DFT results

1. ZrTiGe2O8 (No. 82), +1.2% biaxial strain in the (001) plane: optB88-vdW calculated Eg^dir 2.609 eV
2. Mn5B2 (No. 15), +2% uniaxial strain along [010]: HSE06 calculated band gap 0.00 eV
3. LiRu2P (Cmcm): PBEsol V/N 12.6 Å3/atom
4. Hf2MnSe3S3 (Cm), on the lattice of Ti2MnSe3S3: HSE06 calculated band gap 0.00 eV
5. B8 beryllium selenide, at 6 GPa: r²SCAN electron effective mass m* 0.39 m₀
6. Ru2Pt7 (No. 162): AM05 V/N 14.5 Å3/atom
7. Nb3Mo3PbGe (No. 146), +1% uniaxial strain along [0001]: r²SCAN average strain perpendicular to the loading direction -0.313 %
8. AgIn5 (I4/mcm): SevenNet-l3i5 (machine-learned potential) second-order elastic constant C44 3.06 GPa, Poisson's ratio from the Hill-averaged bulk and shear moduli 0.448, polycrystalline longitudinal sound velocity 2.445 km/s, shear sound speed (polycrystalline) 0.751 km/s, Debye temperature ΘD from the average sound velocity 85.83 K
9. Mg5SeTe4 (No. 82): PBEsol V/N 31.8 Å3/atom
10. SiN2 (Pa-3): HSE06 calculated band gap 6.89 eV
11. CaCdPH (No. 186): HSE06 electron effective mass m* 0.44 m₀
12. WInCl6 (No. 216): HSE06 electronic DOS in a window of about ±0.2 eV centered on the Fermi energy 0.974 states/eV per atom